Relaxed structures from a DFT study of Fe on Ga's site at the Ga core of the Lomer edge dislocation in GaAs (F-43m)

They can include metastable forms and reference structures, such as a clean host or a free molecule. Learned potentials proposed many of the starting structures, and made any amorphous part.

The defect in the dipole's cell (As280FeGa279, charge +1, net moment 4 μB), relaxed in r2SCAN:
560
Lattice="19.9079 -20.1493 -2.0116 19.9108 20.1493 1.9971 0 0 16.0337" pbc="T T T"
Ga 19.952 -18.005 -0.009
As 22.046 -16.566 -0.011
As 18.074 -16.515 -0.009
Ga 24.429 -12.278 -0.01
Ga 20.437 -12.249 -0.008
Ga 16.543 -12.146 -0.007
Ga 12.63 -11.988 -0.005
As 26.508 -10.878 -0.011
As 18.526 -10.754 -0.007
As 22.448 -10.81 -0.01
As 10.614 -10.685 -0.003
As 14.634 -10.683 -0.007
Ga 8.648 -6.692 0.005
Ga 12.585 -6.696 0.007
Ga 16.482 -6.562 -0.01
Ga 20.354 -6.474 -0.011
Ga 24.368 -6.465 -0.011
Ga 28.464 -6.374 -0.011
Ga 32.585 -6.374 -0.012
As 10.618 -5.336 0.011
As 6.757 -5.224 0.002
As 14.474 -5.225 0.001
As 18.333 -5.032 -0.009
As 22.302 -5.024 -0.009
As 26.348 -4.973 -0.01
As 34.701 -4.974 -0.012
As 30.524 -4.853 -0.011
Ga 5.56 -0.816 0.008
Ga 15.668 -0.815 0.004
Ga 1.549 -0.742 0
Ga 19.68 -0.741 -0.007
Ga 23.719 -0.7 -0.009
Ga 37.33 -0.7 -0.014
Ga 27.814 -0.623 -0.011
Ga 33.235 -0.623 -0.013
Ga 9.404 -1.182 0.068
Ga 11.826 -1.181 0.07
As 19.555 -19.404 1.997
Ga 18.291 -15.099 1.995
Ga 22.258 -15.14 1.994
As 20.327 -13.673 1.995
As 24.344 -13.733 1.993
As 16.474 -13.523 1.997
Ga 10.615 -9.352 2.006
Ga 18.523 -9.359 1.995
Ga 22.448 -9.363 1.994
Ga 26.496 -9.387 1.993
Ga 30.524 -9.394 1.992
Ga 14.627 -9.342 1.999
As 8.614 -8.029 2.009
As 12.617 -8.032 2.01
As 16.567 -7.93 1.996
As 20.461 -7.897 1.995
As 24.457 -7.925 1.993
As 28.508 -7.87 1.993
Ga 10.615 -4.029 2.031
Ga 6.842 -3.859 2.006
Ga 14.388 -3.859 2.004
Ga 18.156 -3.624 1.999
Ga 22.124 -3.595 1.996
Ga 26.216 -3.518 1.994
Ga 34.834 -3.519 1.992
Ga 30.525 -3.359 1.993
As 8.793 -2.511 2.019
As 12.438 -2.512 2.02
As 5.122 -2.21 2.006
As 16.108 -2.209 2.001
As 20.042 -2.146 1.997
As 24.052 -2.118 1.995
As 36.996 -2.118 1.99
As 28.22 -2.024 1.993
As 32.83 -2.025 1.991
Ga 8.188 1.926 2.013
Ga 13.041 1.927 2.011
Ga 4.058 2.099 2.003
Ga 17.172 2.099 1.997
Ga 21.186 2.144 1.995
Ga 25.125 2.201 1.995
Ga 35.925 2.201 1.989
Ga 28.79 2.677 1.993
Ga 32.258 2.675 1.992
As 10.614 3.119 2.002
As 6.241 3.474 2.001
As 14.988 3.474 1.999
As 19.092 3.583 1.995
As 23.064 3.634 1.995
As 26.766 3.927 1.993
As 34.281 3.926 1.991
As 30.525 4.272 1.993
Ga 8.599 7.729 2.001
Ga 12.632 7.729 2
Ga 16.71 7.871 1.998
Ga 20.703 7.9 1.996
Ga 24.597 8.004 1.993
Ga 28.509 8.161 1.994
As 10.616 9.251 2
As 14.632 9.271 1.999
As 18.691 9.339 1.998
As 22.613 9.396 1.995
As 26.506 9.467 1.993
Ga 24.66 13.588 1.99
Ga 16.773 13.684 1.997
Ga 20.787 13.676 1.994
As 18.838 15.125 1.997
As 22.808 15.117 1.995
Ga 19.95 -18.003 4.001
As 22.043 -16.562 4
As 18.072 -16.513 4.001
Ga 24.429 -12.278 3.998
Ga 20.437 -12.249 3.999
Ga 16.545 -12.148 4.002
Ga 12.632 -11.989 4.004
As 26.508 -10.878 3.998
As 18.527 -10.754 4
As 22.449 -10.809 3.998
As 10.614 -10.688 4.01
As 14.636 -10.685 4.004
Ga 8.631 -6.68 4.007
Ga 12.599 -6.68 4.007
Ga 16.496 -6.565 4.002
Ga 20.364 -6.475 4
Ga 24.374 -6.466 3.998
Ga 28.466 -6.373 3.997
Ga 32.583 -6.374 3.996
As 10.614 -5.37 4.019
As 6.73 -5.224 4.006
As 14.5 -5.225 4.004
As 18.35 -5.037 4.001
As 22.313 -5.026 4
As 26.353 -4.973 3.998
As 34.696 -4.974 3.996
As 30.524 -4.852 3.997
Ga 9.399 -1.222 4.018
Ga 11.831 -1.222 4.019
Ga 5.551 -0.816 4.01
Ga 15.677 -0.816 4.006
Ga 1.54 -0.741 4.008
Ga 19.689 -0.741 4.002
Ga 23.724 -0.7 3.999
Ga 37.325 -0.7 3.995
Ga 27.816 -0.623 3.998
Ga 33.233 -0.622 3.996
As 7.747 0.538 4.009
As 13.482 0.539 4.007
As 3.677 0.699 4.008
As 17.552 0.699 4.002
As 21.582 0.746 4
As 25.619 0.814 3.999
As 35.431 0.815 3.994
As 29.28 1.341 3.997
As 31.767 1.339 3.996
Ga 10.615 4.649 4.007
Ga 6.403 4.92 4.006
Ga 14.828 4.919 4.004
Ga 18.882 5.009 4
Ga 22.848 5.051 3.999
Ga 26.677 5.3 3.997
Ga 34.372 5.298 3.995
Ga 30.525 5.571 3.997
As 8.58 6.223 4.005
As 12.65 6.223 4.004
As 16.794 6.416 4.002
As 20.812 6.476 4
As 24.664 6.627 3.997
As 28.514 6.83 3.998
As 32.535 6.83 3.996
Ga 14.644 10.762 4.002
Ga 18.692 10.785 4.001
Ga 22.617 10.791 3.997
Ga 26.515 10.809 3.998
As 16.683 12.224 4.002
As 24.573 12.22 3.996
As 12.632 12.279 4.004
As 20.679 12.253 3.999
Ga 22.984 16.525 4.003
Ga 19.017 16.554 4.002
As 21.098 18.003 4.001
As 19.555 -19.404 6.005
Ga 18.292 -15.098 6.006
Ga 22.257 -15.139 6.005
As 20.326 -13.671 6.005
As 24.344 -13.732 6.003
As 16.475 -13.523 6.008
Ga 18.527 -9.361 6.005
Ga 22.452 -9.365 6.003
Ga 26.498 -9.388 6.002
Ga 30.524 -9.394 6.001
Ga 10.614 -9.339 6.008
Ga 14.627 -9.339 6.007
As 8.605 -8.024 6.008
As 12.623 -8.024 6.008
As 16.574 -7.934 6.006
As 20.466 -7.899 6.004
As 24.46 -7.926 6.003
As 28.509 -7.87 6.002
Ga 10.614 -4.024 6.008
Ga 6.842 -3.861 6.009
Ga 14.388 -3.861 6.008
Ga 18.159 -3.624 6.005
Ga 22.128 -3.596 6.004
Ga 26.218 -3.519 6.002
Ga 34.832 -3.519 6
Ga 30.525 -3.359 6.001
As 8.789 -2.51 6.008
As 12.44 -2.512 6.009
As 5.12 -2.212 6.011
As 16.109 -2.212 6.006
As 20.045 -2.147 6.005
As 24.055 -2.118 6.004
As 36.994 -2.118 5.999
As 28.221 -2.024 6.002
As 32.829 -2.024 6
Ga 8.184 1.926 6.01
Ga 13.045 1.926 6.008
Ga 4.054 2.104 6.012
Ga 17.177 2.105 6.005
Ga 21.189 2.146 6.004
Ga 25.126 2.202 6.004
Ga 35.924 2.202 5.998
Ga 28.79 2.678 6.002
Ga 32.258 2.676 6.001
As 10.614 3.119 6.009
As 6.239 3.476 6.01
As 14.99 3.475 6.008
As 19.095 3.587 6.006
As 23.066 3.636 6.004
As 26.767 3.928 6.002
As 34.281 3.927 6
As 30.525 4.273 6.001
Ga 8.599 7.729 6.009
Ga 12.633 7.729 6.007
Ga 16.71 7.87 6.006
Ga 20.702 7.9 6.004
Ga 24.595 8.003 6.002
Ga 28.508 8.16 6.003
As 10.616 9.251 6.008
As 14.632 9.271 6.007
As 18.69 9.339 6.006
As 22.612 9.397 6.002
As 26.504 9.465 6.003
Ga 24.645 13.585 6.003
Ga 16.767 13.683 6.007
Ga 20.775 13.674 6.005
As 18.827 15.123 6.006
As 22.789 15.112 6.005
Ga 19.952 -18.005 8.011
As 22.046 -16.565 8.01
As 18.074 -16.515 8.011
Ga 24.429 -12.277 8.008
Ga 20.437 -12.247 8.01
Ga 16.544 -12.146 8.011
Ga 12.632 -11.988 8.01
As 26.508 -10.877 8.007
As 18.526 -10.752 8.012
As 22.449 -10.808 8.008
As 10.614 -10.687 8.007
As 14.635 -10.683 8.011
Ga 8.63 -6.681 8.009
Ga 12.598 -6.68 8.009
Ga 16.495 -6.565 8.011
Ga 20.364 -6.475 8.008
Ga 24.374 -6.466 8.007
Ga 28.466 -6.373 8.006
Ga 32.583 -6.374 8.005
As 10.614 -5.371 7.998
As 6.729 -5.224 8.012
As 14.499 -5.225 8.011
As 18.35 -5.037 8.009
As 22.313 -5.026 8.008
As 26.352 -4.973 8.006
As 34.696 -4.974 8.004
As 30.524 -4.852 8.005
Ga 9.398 -1.221 7.998
Ga 11.831 -1.222 7.999
Ga 5.551 -0.816 8.011
Ga 15.677 -0.816 8.006
Ga 1.54 -0.741 8.015
Ga 19.689 -0.741 8.008
Ga 23.724 -0.7 8.008
Ga 37.325 -0.699 8.003
Ga 27.816 -0.623 8.006
Ga 33.233 -0.622 8.005
As 7.747 0.539 8.01
As 13.481 0.539 8.008
As 3.677 0.699 8.015
As 17.552 0.699 8.009
As 21.582 0.746 8.009
As 25.619 0.815 8.008
As 35.431 0.815 8.003
As 29.279 1.341 8.006
As 31.767 1.339 8.005
Ga 10.615 4.649 8.01
Ga 6.402 4.921 8.013
Ga 14.828 4.919 8.011
Ga 18.882 5.01 8.011
Ga 22.847 5.051 8.009
Ga 26.675 5.298 8.007
Ga 34.374 5.297 8.005
Ga 30.525 5.571 8.006
As 8.58 6.224 8.013
As 12.65 6.223 8.012
As 16.794 6.417 8.012
As 20.812 6.478 8.01
As 24.663 6.628 8.007
As 28.513 6.827 8.007
As 32.536 6.828 8.005
Ga 14.642 10.761 8.012
Ga 18.688 10.784 8.011
Ga 22.612 10.789 8.008
Ga 26.513 10.81 8.007
As 16.68 12.223 8.011
As 24.566 12.216 8.007
As 12.631 12.279 8.012
As 20.673 12.25 8.009
Ga 22.981 16.525 8.009
Ga 19.013 16.554 8.01
As 21.094 18.002 8.009
As 19.561 -19.407 10.016
Ga 18.291 -15.097 10.014
Ga 22.258 -15.138 10.013
As 20.326 -13.672 10.013
As 24.345 -13.732 10.011
As 16.474 -13.522 10.016
Ga 10.614 -9.352 10.011
Ga 18.522 -9.358 10.017
Ga 22.448 -9.362 10.013
Ga 26.496 -9.387 10.011
Ga 30.524 -9.394 10.01
Ga 14.625 -9.34 10.016
As 8.612 -8.031 10.007
As 12.616 -8.03 10.007
As 16.566 -7.929 10.018
As 20.46 -7.896 10.015
As 24.457 -7.925 10.012
As 28.508 -7.87 10.01
Ga 10.614 -4.03 9.985
Ga 6.842 -3.859 10.012
Ga 14.387 -3.859 10.011
Ga 18.156 -3.624 10.011
Ga 22.124 -3.595 10.011
Ga 26.216 -3.518 10.01
Ga 34.834 -3.519 10.008
Ga 30.525 -3.359 10.009
As 8.792 -2.511 9.997
As 12.437 -2.513 9.998
As 5.121 -2.21 10.016
As 16.107 -2.209 10.011
As 20.042 -2.146 10.013
As 24.052 -2.118 10.012
As 36.996 -2.118 10.008
As 28.22 -2.024 10.011
As 32.83 -2.025 10.009
Ga 8.187 1.927 10.006
Ga 13.04 1.926 10.004
Ga 4.057 2.1 10.02
Ga 17.172 2.099 10.014
Ga 21.186 2.145 10.014
Ga 25.124 2.201 10.013
Ga 35.925 2.201 10.008
Ga 28.79 2.678 10.011
Ga 32.258 2.675 10.01
As 10.614 3.12 10.015
As 6.241 3.476 10.018
As 14.988 3.474 10.016
As 19.092 3.584 10.016
As 23.064 3.635 10.014
As 26.766 3.927 10.012
As 34.281 3.926 10.01
As 30.524 4.272 10.01
Ga 8.599 7.729 10.017
Ga 12.632 7.729 10.016
Ga 16.71 7.871 10.016
Ga 20.703 7.902 10.015
Ga 24.594 8.004 10.012
Ga 28.508 8.161 10.009
As 10.616 9.252 10.017
As 14.631 9.272 10.016
As 18.69 9.34 10.016
As 22.612 9.398 10.014
As 26.503 9.465 10.01
Ga 24.645 13.585 10.011
Ga 16.767 13.683 10.015
Ga 20.775 13.674 10.014
As 18.827 15.123 10.014
As 22.789 15.112 10.012
Ga 9.402 -1.18 11.947
Ga 11.824 -1.183 11.948
Ga 19.952 -18.003 12.018
As 22.045 -16.563 12.016
As 18.074 -16.514 12.017
Ga 24.429 -12.278 12.016
Ga 20.437 -12.249 12.017
Ga 16.543 -12.146 12.02
Ga 12.63 -11.988 12.02
As 26.508 -10.878 12.015
As 18.526 -10.754 12.019
As 22.448 -10.81 12.016
As 10.614 -10.684 12.019
As 14.633 -10.682 12.02
Ga 8.644 -6.695 12.01
Ga 12.582 -6.694 12.01
Ga 16.481 -6.562 12.024
Ga 20.353 -6.473 12.02
Ga 24.367 -6.465 12.016
Ga 28.464 -6.373 12.015
Ga 32.585 -6.374 12.014
As 10.613 -5.337 12.005
As 6.755 -5.224 12.016
As 14.472 -5.225 12.015
As 18.332 -5.032 12.019
As 22.302 -5.024 12.017
As 26.347 -4.973 12.015
As 34.701 -4.973 12.013
As 30.524 -4.853 12.013
Ga 5.56 -0.815 12.014
Ga 15.668 -0.816 12.008
Ga 1.549 -0.741 12.023
Ga 19.68 -0.741 12.016
Ga 23.719 -0.7 12.016
Ga 37.33 -0.7 12.012
Ga 27.814 -0.623 12.015
Ga 33.236 -0.623 12.013
As 13.495 0.549 12.019
As 7.732 0.552 12.02
As 3.682 0.695 12.028
As 17.546 0.694 12.022
As 21.577 0.743 12.019
As 25.616 0.813 12.018
As 35.434 0.813 12.012
As 29.279 1.34 12.015
As 31.767 1.338 12.014
Ga 10.615 4.649 12.019
Ga 6.404 4.92 12.022
Ga 14.827 4.92 12.019
Ga 18.881 5.011 12.018
Ga 22.848 5.052 12.018
Ga 26.677 5.3 12.015
Ga 34.372 5.299 12.013
Ga 30.525 5.571 12.014
As 8.58 6.223 12.021
As 12.65 6.223 12.02
As 16.793 6.416 12.02
As 20.812 6.477 12.018
As 24.664 6.628 12.016
As 28.514 6.83 12.014
As 32.535 6.83 12.012
Ga 14.644 10.762 12.021
Ga 18.691 10.786 12.02
Ga 22.617 10.792 12.019
Ga 26.514 10.808 12.015
As 16.683 12.224 12.02
As 24.573 12.22 12.018
As 12.631 12.279 12.021
As 20.678 12.253 12.019
Ga 22.984 16.525 12.015
Ga 19.016 16.554 12.018
As 21.098 18.003 12.017
As 19.561 -19.407 14.02
Ga 18.291 -15.098 14.022
Ga 22.258 -15.139 14.021
As 20.326 -13.672 14.021
As 24.345 -13.733 14.02
As 16.474 -13.523 14.023
Ga 18.523 -9.361 14.023
Ga 22.448 -9.364 14.02
Ga 26.496 -9.388 14.019
Ga 30.524 -9.394 14.018
Ga 10.615 -9.348 14.025
Ga 14.619 -9.337 14.024
As 8.616 -8.019 14.025
As 12.613 -8.019 14.025
As 16.567 -7.933 14.023
As 20.46 -7.898 14.021
As 24.456 -7.925 14.019
As 28.508 -7.87 14.018
Fe 10.613 -4.134 14.024
Ga 6.984 -3.891 14.026
Ga 14.243 -3.893 14.025
Ga 18.081 -3.627 14.022
Ga 22.091 -3.595 14.021
Ga 26.204 -3.519 14.019
Ga 34.845 -3.52 14.017
Ga 30.525 -3.363 14.018
As 8.977 -2.48 14.024
As 12.25 -2.482 14.027
As 5.247 -2.219 14.027
As 15.98 -2.218 14.023
As 19.984 -2.151 14.022
As 24.029 -2.12 14.02
As 37.019 -2.12 14.016
As 28.213 -2.026 14.019
As 32.836 -2.027 14.017
Ga 8.19 1.928 14.027
Ga 13.04 1.928 14.024
Ga 4.057 2.104 14.028
Ga 17.173 2.104 14.022
Ga 21.186 2.146 14.021
Ga 25.124 2.202 14.021
Ga 35.925 2.202 14.015
Ga 28.79 2.678 14.018
Ga 32.258 2.675 14.017
As 10.615 3.119 14.025
As 6.242 3.476 14.027
As 14.987 3.475 14.024
As 19.093 3.586 14.022
As 23.064 3.635 14.021
As 26.767 3.928 14.019
As 34.281 3.926 14.017
As 30.524 4.273 14.018
Ga 8.599 7.729 14.026
Ga 12.632 7.729 14.025
Ga 16.71 7.871 14.024
Ga 20.703 7.901 14.022
Ga 24.596 8.004 14.021
Ga 28.509 8.161 14.018
As 10.616 9.251 14.025
As 14.631 9.271 14.024
As 18.691 9.339 14.023
As 22.613 9.396 14.021
As 26.506 9.467 14.02
Ga 24.658 13.588 14.024
Ga 16.773 13.684 14.025
Ga 20.786 13.676 14.025
As 18.837 15.125 14.023
As 22.806 15.116 14.022
As 7.733 0.549 16.032
As 13.496 0.551 16.03
As 3.683 0.694 16.028
As 17.546 0.695 16.022
As 21.577 0.743 16.023
As 25.616 0.813 16.024
As 35.434 0.813 16.018
As 29.279 1.34 16.022
As 31.767 1.338 16.021
Ga 10.615 4.648 16.032
Ga 6.404 4.92 16.032
Ga 14.827 4.919 16.029
Ga 18.881 5.011 16.026
Ga 22.848 5.051 16.025
Ga 26.677 5.299 16.023
Ga 34.372 5.298 16.021
Ga 30.525 5.571 16.022
As 8.58 6.223 16.03
As 12.65 6.223 16.029
As 16.793 6.416 16.028
As 20.812 6.477 16.026
As 24.664 6.627 16.024
As 28.515 6.829 16.023
As 32.535 6.83 16.021
Ga 14.644 10.761 16.028
Ga 18.692 10.784 16.027
Ga 22.617 10.789 16.025
Ga 26.521 10.812 16.024
As 16.684 12.223 16.028
As 24.573 12.217 16.024
As 12.632 12.279 16.029
As 20.679 12.251 16.026
Ga 23.057 16.522 16.025
Ga 19.048 16.554 16.027
As 21.154 17.998 16.026
